Task: estimate the r2SCAN+U result for tetragonal VZrPb2O6 (I4mm).
Answer: bulk modulus 76 GPa

Q: What does r2SCAN+U give for triclinic Hf3Fe4LuO12 (P1)?
A: The density is 7.93 g/cm³ and the energy above competing phases is 66 meV/atom.

Task: estimate the DFT (PBE) result for Fe5CoP2 (C2).
Answer: density 7.46 g/cm³, energy above competing phases 28 meV/atom, cohesive energy 4.93 eV/atom and states at Fermi level 0.84 per eV per atom

Task: estimate the r2SCAN linear response result for rhombohedral NiF3 (R-3) (transition: Curie).
Answer: Curie-Weiss temperature by linear response 125 K, magnon bandwidth by linear response 50 meV and spin-wave stiffness by linear response 183 meV Å²

Task: estimate the r2SCAN meta-GGA result for orthorhombic Cu2BaO3 (Fddd).
Answer: net moment 0.00 μB/atom

Q: What does HSE06 hybrid DFT give for monoclinic LiNaGeO3 (P2_1)?
A: The calculated least direct gap is 5.41 eV.

Task: estimate the r2SCAN+rVV10 result for orthorhombic BiAg2YSe4 (Cmm2).
Answer: calculated band gap 1.06 eV

Task: estimate the HSE06+D3 result for triclinic PtCu2I4 (P-1).
Answer: calculated least direct gap 1.67 eV, density 7.08 g/cm³ and energy above competing phases 56 meV/atom

Q: What does r2SCAN+U give for rhombohedral RhNiNa2O6 (R3)?
A: The calculated band gap is 0.59 eV.

Q: What does HSEsol give for FrLuSiS4 (P212121)?
A: The calculated band gap is 3.95 eV.

Task: estimate the r2SCAN meta-GGA result for ZrNiGa (P63/mmc).
Answer: energy of formation -0.60 eV/atom

Task: estimate the r2SCAN meta-GGA result for BaCuAuO4 (C2/m).
Answer: volume 16.6 Å³/atom